First-principles data

With HSE06+D3(BJ), we obtain for COTe in R3m a C33 of 33.88 GPa, a C44 of 3.34 GPa and a ν_H of 0.234. With DFT (r2SCAN), we obtain for CsK5Sb2 in P3m1 a C33 of 25.02 GPa, a C44 of 4.42 GPa, a ν_H of 0.287, a longitudinal sound velocity v_l (polycrystalline) of 2.811 km s⁻¹ and an isotropic aggregate V_S of 1.535 km s⁻¹. With DFT-PBEsol, we obtain for V4Fe2NiPtSn4 in I-4 (with the lattice vectors of Nb4Fe2NiPtSn4) a C33 of 188.5 GPa, a C44 of 29.47 GPa, a ν_H of 0.372, a longitudinal sound velocity v_l (polycrystalline) of 4.330 km s⁻¹, an isotropic aggregate V_S of 1.952 km s⁻¹ and a θ_D from the mean sound velocity of 250.3 K. With hybrid DFT (HSE06), we obtain for Mg2PbCl6 in P-31m a C33 of 46.08 GPa, a C44 of 19.10 GPa, a ν_H of 0.315, a longitudinal sound velocity v_l (polycrystalline) of 4.131 km s⁻¹, an isotropic aggregate V_S of 2.147 km s⁻¹ and a θ_D from the mean sound velocity of 243.3 K.